Computed values

| crystal | case | functional | remark | result |
|---|---|---|---|---|
| bare Ru(0001) slab | reaction [C4H10O3P]H* + Ru(EtCp)2 → [C4H10O3P]Ru(EtCp)* + EtCpH (Ru(EtCp)2 = bis(ethylcyclopentadienyl)ruthenium) at a full inhibitor layer of butylphosphonic acid (bound by BuPO3H2 → PC4H10O3* + ½ H2; 5.7 per nm²), less one molecule per cell,, surface cell area 1.57 nm², p = 10 Pa | transition-state theory on r2SCAN+rVV10 | not checked against measurements; from a constrained structure, not a true saddle; the reference layer relaxed to a lower form; with estimated vibrations | log10 of the prefactor of the reaction from the adsorbed state in s⁻¹ (250 °C) 12.8; log10 of the rate constant of the reaction from the adsorbed state in s⁻¹ (250 °C) -23.8 |
| bare Cu(111) | reaction Hf(NMe2)4 → Hf(NMe2)3* + NMe2* (Hf(NMe2)4 = tetrakis(dimethylamido)hafnium) at a full inhibitor layer of (dimethylamino)dimethyl(octyl)silane (bound by SiMe2(nOct)(NMe2) → SiC12H28N* + ½ H2; 1.3 per nm²), 1.48 nm² cell, gas at 10 Pa | transition-state theory on r2SCAN+rVV10 | not checked against measurements; an unconfirmed saddle; the inhibitors move aside, over an unknown barrier; with estimated vibrations | log10 of the prefactor of the reaction from the adsorbed state in s⁻¹ (250 °C) 9.9; log10 of the rate constant of the reaction from the adsorbed state in s⁻¹ (250 °C) -1.2 |
| OH-terminated amorphous HfO2 (6.7 OH nm⁻²) | reaction O-H* + HfCp2Cl2 → O-Hf(C5H5)2Cl* + HCl (HfCp2Cl2 = dichlorobis(cyclopentadienyl)hafnium) at a full inhibitor layer of acetylacetone (enol) (bound by Hacac + OH* → C5H7O2* + H2O; 3.3 per nm²), less one molecule per cell,, surface cell area 1.19 nm², p = 10 Pa | transition-state theory on r2SCAN+rVV10 | not checked against measurements; a higher saddle may lie on the way; from a constrained structure, not a true saddle; one patch of a glass that a learned potential made; the true top may be higher; with estimated vibrations | log10 of the prefactor of the reaction from the adsorbed state in s⁻¹ (250 °C) 13.4; log10 of the rate constant of the reaction from the adsorbed state in s⁻¹ (250 °C) -16.1 |
| a-Si3N4 with 4.3 NH2/nm² and 4.3 NH/nm² | reaction [C2H3O2]* + MoCl5 → Cl* + [C2H3O2]MoCl4 at a full inhibitor layer of acetic acid (bound by AcOH + NH2* → C2H3O2* + NH3; 4.3 per nm²), less one molecule per cell,, surface cell area 1.16 nm², p = 10 Pa | transition-state theory on r2SCAN+rVV10 | not checked against measurements; its edge-sharing tetrahedra may be unusually reactive; one patch of a glass that a learned potential made; the slab has a lower form; with estimated vibrations | log10 of the prefactor of the reaction from the adsorbed state in s⁻¹ (400 °C) 13.2; log10 of the rate constant of the reaction from the adsorbed state in s⁻¹ (400 °C) -4.6 |
| OH-terminated amorphous SiO2 (4.1 OH nm⁻²) | reaction [C6H6N]* + MoO2Cl2 → Cl* + [C6H6N]MoO2Cl at a full inhibitor layer of aniline (bound by aniline + OH* → C6H6N* + H2O; 3.4 per nm²), less one molecule per cell,, surface cell area 1.45 nm², p = 10 Pa | transition-state theory on r2SCAN+rVV10 | not checked against measurements; one patch of a glass that a learned potential made; the slab has a lower form; with estimated vibrations | log10 of the prefactor of the reaction from the adsorbed state in s⁻¹ (400 °C) 13.2; log10 of the rate constant of the reaction from the adsorbed state in s⁻¹ (400 °C) 1.3 |
| bare W(110) slab | reaction Mo(MeCp)(CO)2(NO) → Mo(MeCp)(CO)(NO)* + CO* (Mo(MeCp)(CO)2(NO) = dicarbonyl(methylcyclopentadienyl)(nitrosyl)molybdenum) at a full inhibitor layer of acetic acid (bound by AcOH → C2H3O2* + ½ H2; 7.4 per nm²), surface cell area 1.48 nm², p = 10 Pa | transition-state theory on r2SCAN+rVV10 | not checked against measurements; the inhibitors move aside, over an unknown barrier; with estimated vibrations | log10 of the prefactor of the reaction from the adsorbed state in s⁻¹ (250 °C) 8.9; log10 of the rate constant of the reaction from the adsorbed state in s⁻¹ (250 °C) -11.0 |
| OH-terminated amorphous Al2O3 (7.2 OH nm⁻²) | reaction O-H* + MoOF4 → O-MoOF3* + HF at a full inhibitor layer of bis(dimethylamino)dimethylsilane (bound by SiMe2(NMe2)2 + H* → SiC4H12N* + C2H7N; 1.8 per nm²), less one molecule per cell,, surface cell area 1.11 nm², p = 10 Pa | transition-state theory on r2SCAN+rVV10 | not checked against measurements; its electronic state is in doubt; one patch of a glass that a learned potential made; the slab has a lower form; with estimated vibrations | log10 of the prefactor of the reaction from the adsorbed state in s⁻¹ (400 °C) 13.2; log10 of the reaction probability per collision (400 °C) 0.0 |